When rhombohedral Ga7NAs6 (R3m) is calculated with PET-OMat-S (machine-learned potential), the lowest zone-center optical phonon frequency (negative if imaginary) is 31.60 cm-1.
When tetragonal MoIr5Si4 (P4/mmm) is calculated with r2SCAN, the lowest zone-center optical phonon frequency (negative if imaginary) is -38.32 cm-1.
We ran WC on tetragonal KLiZnTe2 (I-4m2) and found that its lowest zone-center optical phonon frequency (negative if imaginary) is 70.34 cm-1.
We ran MACE-MPA-0 (machine-learned potential) on trigonal In4Al2N3As3 (P3m1) and found that its lowest zone-center optical phonon frequency (negative if imaginary) is 32.20 cm-1.
When Ga4P2AsSb (P3m1) is calculated with SevenNet-l3i5 (machine-learned potential), the lowest zone-center optical phonon frequency (negative if imaginary) is 44.14 cm-1.
We ran PET-OMat-S (machine-learned potential) on hexagonal CaGd3Cd12 (P-6m2) and found that its lowest zone-center optical phonon frequency (negative if imaginary) is 37.54 cm-1.
When orthorhombic Ti3NbC3 (Cmcm) is calculated with MACE-MPA-0 (machine-learned potential), the lowest zone-center optical phonon frequency (negative if imaginary) is 149.4 cm-1.
We ran SevenNet-0 (machine-learned potential) on LiCe2OsO6 (P21/c) and found that its lowest zone-center optical phonon frequency (negative if imaginary) is 47.86 cm-1.
We ran PET-OMat-S (machine-learned potential) on trigonal PtAuPb2 (P-3m1) and found that its lowest zone-center optical phonon frequency (negative if imaginary) is 56.65 cm-1.
We ran MACE-MPA-0 (machine-learned potential) on monoclinic LaPtAu2 (C2/c) and found that its lowest zone-center optical phonon frequency (negative if imaginary) is 24.38 cm-1.
We ran PET-MAD-S 1.6 (machine-learned potential) on tetragonal Sc2Ag2Cu2CdIn (P-4m2) and found that its lowest zone-center optical phonon frequency (negative if imaginary) is 15.23 cm-1.
When orthorhombic C14H9I (Pnma) (at 3 GPa) is calculated with r²SCAN+D3(BJ), the lowest zone-center optical phonon frequency (negative if imaginary) is 23.27 cm-1.
We ran PBEsol on Ti5Al3 (Cmmm) and found that its lowest zone-center optical phonon frequency (negative if imaginary) is 96.91 cm-1.
When tetragonal Sr2Zr2N5 (P4/mmm) is calculated with SG4, the lowest zone-center optical phonon frequency (negative if imaginary) is 75.81 cm-1.
We ran EAM (force field) on orthorhombic Co2PtNi4 (Imm2) and found that its lowest zone-center optical phonon frequency (negative if imaginary) is 61.11 cm-1.
We ran PBEsol on rhombohedral LiSc4Ru2 (R-3m) and found that its lowest zone-center optical phonon frequency (negative if imaginary) is 96.57 cm-1.
When Al3N2Sb (Immm) is calculated with LDA (remark: doubtful: it relaxed to a cell whose proportions differ from the given one's by over 8%), the lowest zone-center optical phonon frequency (negative if imaginary) is -136.8 cm-1.
We ran MACE-MPA-0 (machine-learned potential) on tetragonal Rh4NiAuZn6 (I4/mmm) and found that its lowest zone-center optical phonon frequency (negative if imaginary) is 58.65 cm-1.
We ran SevenNet-l3i5 (machine-learned potential) on tetragonal GdLa2O4Cl (P4/mmm) and found that its lowest zone-center optical phonon frequency (negative if imaginary) is -47.55 cm-1.
When tetragonal CaAuHg3 (I4mm) is calculated with PET-OMat-S (machine-learned potential), the lowest zone-center optical phonon frequency (negative if imaginary) is 19.87 cm-1.
When trigonal Eu2MnH6 (P-3m1) is calculated with MACE-MPA-0 (machine-learned potential), the lowest zone-center optical phonon frequency (negative if imaginary) is 98.03 cm-1.
When Y2BiC2 (I4/mmm) is calculated with MACE-MPA-0 (machine-learned potential), the lowest zone-center optical phonon frequency (negative if imaginary) is -384.4 cm-1.
When tetragonal La2MnPd3P4 (P-4m2) is calculated with HSE06 (remark: not the ground state; doubtful), the lowest zone-center optical phonon frequency (negative if imaginary) is 56.59 cm-1.
We ran MACE-MPA-0 (machine-learned potential) on monoclinic Pb5Se5O (C2/m) and found that its lowest zone-center optical phonon frequency (negative if imaginary) is -179.8 cm-1.